[BEEF-vdW on rev-vdW-DF2 geometries] hydroxylated α-Al₂O₃(0001) (15.3 bridging OH/nm²), ordered monolayer of the aminosilane C15H36N2Si (O-H* + R-SiMe2(NMe2) → O-SiMe2R* + HNMe2, R = 11-aminoundecyl) (remark: not checked against measurements; a small difference, which magnifies errors): ΔE_rxn per additional molecule for a coverage change from 2.04 to 2.56 nm⁻² (exothermic if negative) = -0.6 eV, ΔE_rxn per additional molecule for a coverage change from 2.56 to 3.41 nm⁻² (exothermic if negative) = 3.5 eV
[rev-vdW-DF2] Ge(111):H (1 H per topmost Ge), ordered monolayer of the alkyne C6H10 (Ge-H* + R-C≡CH → Ge-CH=CHR*, R = butyl) (remark: not checked against measurements; a small difference, which magnifies errors): ΔE_rxn per additional molecule for a coverage change from 3.61 to 4.81 nm⁻² (exothermic if negative) = -2.4 eV
[BEEF-vdW on rev-vdW-DF2 geometries] bare rutile TiO₂(110), ordered monolayer of the carboxylic acid C12H24O3 (R-COOH → RCOO* + H*, R = 11-hydroxyundecyl, H* on a surface anion) (remark: not checked against measurements; sensitive to the slab's thickness; a small difference, which magnifies errors): ΔE_rxn per additional molecule for a coverage change from 2.61 to 3.49 nm⁻² (exothermic if negative) = -2.0 eV
[r2SCAN+rVV10 on rev-vdW-DF2 geometries] bare rutile SnO₂(110), ordered monolayer of the alcohol C10H5F17O (R-OH → RO* + H*, R = 1H,1H,2H,2H-perfluorodecyl, H* on a surface anion) (remark: not checked against measurements; sensitive to the slab's thickness; a small difference, which magnifies errors): ΔE_rxn per additional molecule for a coverage change from 1.86 to 2.33 nm⁻² (exothermic if negative) = -2.0 eV, ΔE_rxn per additional molecule for a coverage change from 2.33 to 3.11 nm⁻² (exothermic if negative) = -2.5 eV
[BEEF-vdW on rev-vdW-DF2 geometries] bare tetragonal SrTiO3(001), TiO2-ended, ordered monolayer of the amine C10H6F17N (R-NH2 → RNH2*, R = 1H,1H,2H,2H-perfluorodecyl) (remark: not checked against measurements; a small difference, which magnifies errors): ΔE_rxn per additional molecule for a coverage change from 1.65 to 2.20 nm⁻² (exothermic if negative) = -1.9 eV, ΔE_rxn per additional molecule for a coverage change from 2.20 to 3.30 nm⁻² (exothermic if negative) = -1.4 eV
[r2SCAN+rVV10 on rev-vdW-DF2 geometries] clean AlN(101̄0), ordered monolayer of the alcohol C18H38O (R-OH → RO* + H*, R = octadecyl, H* on a surface anion) (remark: not checked against measurements; a small difference, which magnifies errors): ΔE_rxn per additional molecule for a coverage change from 2.59 to 3.24 nm⁻² (exothermic if negative) = -4.5 eV, ΔE_rxn per additional molecule for a coverage change from 3.24 to 4.32 nm⁻² (exothermic if negative) = -5.0 eV
[rev-vdW-DF2] clean GaN(101̄0), ordered monolayer of the phosphonic acid C11H26NO3P (R-PO(OH)2 → RPO3H* + H*, R = 11-aminoundecyl, H* on a surface anion) (remark: not checked against measurements; a small difference, which magnifies errors; at one density or more, protons moved, so the layer isn't quite the equation's product): ΔE_rxn per additional molecule for a coverage change from 2.43 to 3.04 nm⁻² (exothermic if negative) = -6.4 eV, ΔE_rxn per additional molecule for a coverage change from 3.04 to 4.06 nm⁻² (exothermic if negative) = -2.8 eV
[optB88-vdW on rev-vdW-DF2 geometries] 4H-SiC(0001) surface with 1 ML OH (one per outermost Si atom), ordered monolayer of the aminosilane C10H16F9NSi (O-H* + R-SiMe2(NMe2) → O-SiMe2R* + HNMe2, R = 1H,1H,2H,2H-perfluorohexyl) (remark: not checked against measurements; on the hexagonally stacked one of this polytype's two terraces; a small difference, which magnifies errors): ΔE_rxn per additional molecule for a coverage change from 2.04 to 2.44 nm⁻² (exothermic if negative) = 0.3 eV, ΔE_rxn per additional molecule for a coverage change from 2.44 to 3.05 nm⁻² (exothermic if negative) = -1.1 eV
[rev-vdW-DF2] clean Rh(111) single-crystal surface, ordered monolayer of the phosphonic acid C12H27O3P (R-PO(OH)2 → RPO3H* + ½ H2, R = dodecyl) (remark: not checked against measurements; a small difference, which magnifies errors): ΔE_rxn per additional molecule for a coverage change from 4.02 to 4.60 nm⁻² (exothermic if negative) = -2.5 eV
[rev-vdW-DF2] clean Pd(111) single-crystal surface, ordered monolayer of the thiol C10H5F17S (R-SH → RS* + ½ H2, R = 1H,1H,2H,2H-perfluorodecyl) (remark: not checked against measurements; r2SCAN+rVV10's magnetism here may be an artefact; a small difference, which magnifies errors): ΔE_rxn per additional molecule for a coverage change from 2.54 to 3.05 nm⁻² (exothermic if negative) = -1.5 eV, ΔE_rxn per additional molecule for a coverage change from 3.05 to 3.81 nm⁻² (exothermic if negative) = -2.1 eV
[rev-vdW-DF2] Si(111), with one H on each top Si atom, ordered monolayer of the alkene C9H10 (Si-H* + R-CH=CH2 → Si-CH2CH2R*, R = benzyl) (remark: not checked against measurements; a small difference, which magnifies errors): ΔE_rxn per additional molecule for a coverage change from 3.13 to 3.91 nm⁻² (exothermic if negative) = -1.9 eV, ΔE_rxn per additional molecule for a coverage change from 3.91 to 5.21 nm⁻² (exothermic if negative) = -0.2 eV
[rev-vdW-DF2] bare rutile GeO₂(110), ordered monolayer of the amine C6H7N (R-NH2 → RNH2*, R = phenyl) (remark: not checked against measurements; sensitive to the slab's thickness; a small difference, which magnifies errors; at one density or more, not every molecule is bonded to the surface): ΔE_rxn per additional molecule for a coverage change from 2.80 to 3.74 nm⁻² (exothermic if negative) = -0.7 eV, ΔE_rxn per additional molecule for a coverage change from 3.74 to 4.20 nm⁻² (exothermic if negative) = -0.5 eV